Simulation summary

MEAM (force field) predicts that Co [Fd-3m] has a shear modulus (Hill average) of 88.23 GPa, a Young's modulus (Hill average) of 227.8 GPa, an elastic constant C11 of 280.6 GPa, an elastic constant C12 of 131.9 GPa, an elastic constant C44 of 98.89 GPa and a Poisson's ratio (Hill average) of 0.291. Experimentally, Co (P63/mmc) has a shear modulus of 76.5 GPa and a Young's modulus of 211 GPa (in tension). Experimentally, Co (fcc + hcp) has a Poisson's ratio of 0.32 (polycrystal, cast, mixed 33% fcc and 67% hcp).
DFT (PBE) gives Mn3Zn2O8 [C2/m, No. 12] a net magnetic moment of 0.69 μB/atom.